Simulation summary

Experimentally, Na2W2O7 (Cmce) has a formation enthalpy of -574.8 kcal/mol (298 K).
Task: estimate the r2SCAN meta-GGA result for Na2W2O7 in Pnma.
Answer: formation enthalpy -2.3 eV per atom

Task: estimate the r2SCAN meta-GGA result for BSO4F in P3.
Answer: formation enthalpy -1.9 eV per atom

Q: What does r2SCAN meta-GGA give for LaSn3NbW3O16 in P1?
A: The formation enthalpy is -2.3 eV per atom.

Task: estimate the HSE06 hybrid DFT result for Tl4CdNb2O8 in P-4.
Answer: formation enthalpy -1.7 eV per atom